Calculated properties

orthorhombic ordered Ga0.5Al0.5N [#26], magnesium incorporated on the aluminum sublattice, growth conditions most conducive to defect formation
functional: r2SCAN with HSE06 band edges
remark: further charges may be stable
formation energy (EF = Eg/2): 0.79 eV

tetragonal ordered AlSb0.5As0.5 [#115], carbon incorporated on the arsenic sublattice, growth conditions most conducive to defect formation
functional: r2SCAN+rVV10 with HSE06 band edges
formation energy (EF = Eg/2): 1.39 eV

rhombohedral silver copper oxide AgCu3O2 [#166], magnesium incorporated on the copper sublattice, growth conditions most conducive to defect formation
functional: r2SCAN with HSE06 band edges
remark: further charges may be stable
formation energy (EF = Eg/2): 2.51 eV

ZrP2O7 [Pnnm], interstitial Li, in the growth that favours it most
functional: r2SCAN with HSE06 band edges
remark: further charges may be stable; The perfect crystal gains by a distortion that a defect or a carrier set off in another calculation, so it is probably unstable at 0 K, and these numbers are for the undistorted form
formation energy (EF = Eg/2): 0.03 eV

ZnTa2O6 [P42/mnm], Li on Zn's site, in the growth that favours it most
functional: r2SCAN with HSE06 band edges
remark: further charges may be stable
formation energy (EF = Eg/2): 0.11 eV

monoclinic GeO4Pd [#12], fluorine incorporated on the oxygen sublattice, chemical potentials from equilibrium with the compound's decomposition products, position 4i, (x, y, z) = (0.11, 0, 0.38)
functional: r2SCAN+rVV10 with HSE06 band edges
formation energy (EF = Eg/2): 0.36 eV

orthorhombic barium lutetium oxide BaLu2O4 [#62], zirconium incorporated on the lutetium sublattice, Wyckoff position 4c at (0.08, 0.25, 0.89), growth conditions giving the defect its lowest formation energy
functional: r2SCAN with HSE06 band edges
remark: further charges may be stable
formation energy (EF = Eg/2): -1.05 eV

xenotime erbium(III) phosphate, carbon incorporated on the oxygen sublattice, growth conditions most conducive to defect formation
functional: r2SCAN with HSE06 band edges
remark: further charges may be stable
formation energy (EF = Eg/2): 4.41 eV

orthorhombic O7STe2 [#31], hydrogen interstitial, growth conditions most conducive to defect formation
functional: r2SCAN+rVV10 with HSE06 band edges
remark: The perfect crystal gains by a distortion that a defect or a carrier set off in another calculation, so it is probably unstable at 0 K, and these numbers are for the undistorted form
formation energy (EF = Eg/2): 0.72 eV

stannite CdCu2GeTe4, copper vacancy, growth conditions most conducive to defect formation
functional: r2SCAN+rVV10 with HSE06 band edges
formation energy (EF = Eg/2): -0.02 eV

monoclinic sodium copper sulfide Na2Cu4S3 [#12], nitrogen incorporated on the sulfur sublattice, 4i site at (0.35, 0, 0.46), under the growth conditions most favorable for the defect
functional: r2SCAN with HSE06 band edges
formation energy (EF = Eg/2): 3.04 eV

Lu3AlO6 [Cmc21], interstitial H, in the growth that favours it most
functional: r2SCAN with HSE06 band edges
formation energy (EF = Eg/2): 1.49 eV

tetragonal AgCuGeHgS4 [#82], copper vacancy, growth conditions most conducive to defect formation
functional: r2SCAN with HSE06 band edges
formation energy (EF = Eg/2): 0.44 eV

orthorhombic Se2TeY2 [#71], tellurium self-interstitial, growth conditions most conducive to defect formation
functional: r2SCAN+rVV10 with HSE06 band edges
remark: further charges may be stable
formation energy (EF = Eg/2): 0.20 eV

chalcopyrite zinc tin nitride, lithium incorporated on the zinc sublattice, Δμ from equilibrium with the host's decomposition products
functional: r2SCAN with HSE06 band edges
formation energy (EF = Eg/2): 1.98 eV

SrY2S4 [Cmcm], Li on Sr's site, in the growth that favours it most
functional: r2SCAN+rVV10 with HSE06 band edges
formation energy (EF = Eg/2): 0.86 eV